compound & system & theory & remark & weight of the assigned motion in the band [%] \\
\hline
amorphous SiO2 with 4.1 OH per nm² & band of the umbrella of CH3 bonded to C (mixed with the wag of CH2 bonded to C and N; 2 modes per cell) at the reacting site before the step (O)2Hf(NEtMe)2* + H2O → (O)2Hf(NEtMe)(OH)* + HNEtMe (earlier: Hf(NEtMe)4 binds at O-H and loses NEtMe as HNEtMe, then the grafted group loses NEtMe as HNEtMe to another O-H), 1.5 nm² cell & r²SCAN+rVV10 & one small patch, and a learned potential made the glass & 67 \\
hydroxyl-terminated α-Al₂O₃(0001) (15.3 μ-OH/nm²) & band of the C-C stretch of CH bonded to two C and Hf (mixed with the bend of CH bonded to two C and Hf; the 2nd highest in wavenumber of 4 such; 2 modes per cell) at the reacting site after the step O-H* + Hf(MeCp)2Me(OMe) → O-Hf(MeCp)2(OMe)* + CH4, 1.4 nm² cell & r²SCAN+rVV10 & the product may have lower forms & 62 \\
clean (0001) surface of ruthenium & band of the bend of CH bonded to two C and two Ru (mixed with the bend of CH bonded to two C and Ru; the higher in wavenumber of 2 such; one mode per cell) at the reacting site before the step C5H5* → C5H4* + H* (earlier: Cp is adsorbed alone), 1.0 nm² cell & r²SCAN+rVV10 & - & 50 \\